{"compound": "Ti(CH3)Cl3* + H* -> TiCl3* + CH4* step on the Si-terminated C54-TiSi2(111) slab", "method": "rev-vdW-DF2", "remark": "this method puts whole depositions too far uphill", "ΔE_r (each adsorbed species calculated separately) [eV]": -0.46}
{"compound": "reaction Ir(MeCp)* + O* → Ir* + cyclo[C(CH3)(O)CHCHCHCH]* on Ir(111)", "method": "optB88-vdW//rev-vdW-DF2", "remark": "this method puts whole depositions too far uphill", "ΔE_r (each adsorbed species calculated separately) [eV]": 1.14}
{"compound": "Si52N56H16 model of Si-rich a-SiN:H with 13% hydrogen content", "system": "reaction Si-N + HF → Si-F + H-N of one molecule with one Si-N bond, one Si–N bond (1.75 Å) chosen for a low-lying TS, with 3 N and 1 Si around the attacked Si and 3 Si around the leaving N, whose other bonds lie at 113° and 116° to it", "method": "r2SCAN+rVV10", "remark": "this method missed its lab check on reaction energies; the glass is a bond-switching model; the attacked bond doesn't fully break", "product-state energy with the free molecule plus empty glass as the zero of energy (negative = more stable) [eV]": -0.91}
{"compound": "a-WO3 surface (4.1 OH nm⁻²) representing the native oxide of tungsten", "system": "reaction HfI4 → HfI3* + I*, 1.46 nm² of surface per supercell", "method": "rev-vdW-DF2//r2SCAN+rVV10", "remark": "not checked against measurements; one patch of a glass that a learned potential made", "reaction energy with the products still adsorbed, referenced to the separated reactants [eV]": -1.04}
{"compound": "MoSi2(110) surface step SiI3OH(a) → SiI2OH(a) + I(a) (tetragonal phase, Mo/Si-terminated)", "method": "rev-vdW-DF2", "remark": "not checked against measurements", "ΔE_r (each adsorbed species calculated separately) [eV]": -0.79}
{"compound": "bond scission of adsorbed HCN that gives CN* and H* on ruthenium (10-15)", "method": "r2SCAN+rVV10//rev-vdW-DF2", "remark": "not checked against measurements", "ΔE_r (each adsorbed species calculated separately) [eV]": -0.48}
{"compound": "bare W(110)", "system": "reaction HfCl4 → HfCl3* + Cl* at a full inhibitor layer of hexafluoroacetylacetone (enol) (bound by Hhfac → C5HO2F6* + ½ H2; 2.0 per nm²), 1.48 nm² cell", "method": "optB88-vdW//r2SCAN+rVV10", "remark": "not checked against measurements", "reaction energy with the products still adsorbed, referenced to the separated reactants [eV]": -1.23}
{"compound": "reaction TiCpCl3* + Al(CH3)3* → Al(CH3)3Cl* + TiCpCl2* on Al-terminated Al3Ti(110)", "method": "optB88-vdW//rev-vdW-DF2", "remark": "this method puts whole depositions too far uphill", "ΔE_r (each adsorbed species calculated separately) [eV]": -0.62}
{"compound": "reaction Mo((CH3)3CN)2(N(CH3)2)2(NH)* + H* → Mo((CH3)3CN)2(N(CH3)2)(NH)* + HN(CH3)2* on Mo/N-terminated β-Mo2N(001)", "method": "rev-vdW-DF2", "remark": "this method puts whole depositions too far uphill; the program warned about an electronic state", "ΔE_r (each adsorbed species calculated separately) [eV]": -1.53}
{"compound": "surface reaction CH3CCHCCH2_ads → CH3CCHCCH_ads + H_ads on CoSi(100), Co/Si termination", "method": "optB88-vdW//rev-vdW-DF2", "remark": "not checked against measurements", "ΔE_r (each adsorbed species calculated separately) [eV]": -0.06}
{"compound": "otherwise clean Si(001)-(2×1) surface", "system": "reaction I* + H* → HI(g) (recombinative desorption) at the two atoms of one dimer (Si-I and Ge-H), slab model with a 2.36 nm² lateral cell", "method": "RPBE//r2SCAN+rVV10", "remark": "not checked against measurements", "reaction energy ΔE_r to the isolated products [eV]": 1.86}
{"compound": "OH-terminated amorphous TiO2 (4.1 OH nm⁻²)", "system": "reaction [C2H5O]* + Ru(tmm)(CO)3 → [C2H5O]Ru(tmm)(CO)2* + CO (Ru(tmm)(CO)3 = tricarbonyl(trimethylenemethane)ruthenium) at a full inhibitor layer of ethanol (bound by EtOH + OH* → C2H5O* + H2O; 4.1 per nm²), less one molecule per cell,, 1.46 nm² of surface per supercell", "method": "HSE06-D3(BJ)//r2SCAN+rVV10", "remark": "not checked against measurements; one patch of a glass that a learned potential made", "reaction energy with the products still adsorbed, referenced to the separated reactants [eV]": 0.29, "reaction energy to the fully separated products, referenced to the separated reactants [eV]": 0.51}